Simulation summary

zinc sulfide ZnS (P63mc), 2.5 GPa by DFT-HSE06 → lattice parameter along the a axis 3.793 Å, cell length c 43.40 Å, crystallographic density Dx 4.190 g cm⁻³, avg. NN distance rNN 2.323 Å, min. Zn–1NN distance 2.322 Å, maximum first-shell Zn–neighbour separation r_max 2.328 Å; vs measured: ZnS (wurtzite 2H, P63mc) at ambient pressure: density 4.084 g/cm³ (X-ray density)